{"formula": "O vacancy near the interface of SiO2 on polar Al0.25Ga0.75N surfaces", "case": "interface 2 between Al0.25Ga0.75N (N face, (000-1)) and amorphous SiO2, 5.8 Å into the SiO2, 2 Si nearest neighbours", "xc": "TASK", "remark": "one site in one model; a metastable level in HSE06; a nearby site is lower; a lower state of another sort isn't counted; the same calculation in HSE06 missed its lab check", "Et − Ev (+1/0), Al0.25Ga0.75N [eV]": 0.86}
{"formula": "complex of one nitrogen vacancy and 2 fluorine atoms near the interface of Si3N4 on the polar surfaces of Al0.25Ga0.75N", "case": "in Al0.25Ga0.75N, 1.4 Å from the metal-polar Al0.25Ga0.75N(0001)/Si3N4 interface (no. 1)", "xc": "hybrid DFT (HSE06)", "remark": "one site in one model; a metastable level; this method missed its lab check", "Et − Ev (+1/0), Al0.25Ga0.75N [eV]": 3.54, "Et − Ev (0/-1), Al0.25Ga0.75N [eV]": 2.72}